Task: estimate the r2SCAN meta-GGA result for MgLaCuGa2 in I-4m2, No. 119.
Answer: volume per atom 20.4 A^3/atom